O-deficient site (V_O) with added N close to the a-SiO2/a-InGaZnO4 interface, 1.3 Å into the amorphous InGaZnO4 from interface 1 by HSE06 (remark: one site in one model; the passivant doesn't stay bonded at the defect) → net atomic charge on the N atom from IAO population analysis, charge state +4 0.15 e, Hirshfeld spin population of the most spin-polarized atom, N, charge state +4 0.61 Bohr magnetons